Crystal, Space group, System, Functional, Remark, Result
rhombohedral BaClHfP, "R3m, no. 160", -, PBEsol, -, lattice parameter along the a axis 3.949 angstrom; lattice constant c 21.37 angstrom; crystallographic density D_x 6.598 g/cm3; average nearest-neighbor distance ⟨d_NN⟩ 2.730 angstrom
Cl4CuFe, -, "2D slab, strained -0.5% along both in-plane axes", PBEsol, -, average nearest-neighbor distance ⟨d_NN⟩ 2.372 angstrom; thickness between the outermost atoms 2.881 angstrom; d_min(Fe–first shell) 2.392 angstrom; longest Fe–neighbour distance in the first coordination sphere 2.427 angstrom
MoSSe, -, 2D slab, r2SCAN, without LO-TO splitting, highest-frequency Γ mode without LO–TO splitting 426 1/cm
Ru2FeTa, Fm-3m, -, PBEsol, -, incompressibility 259 GPa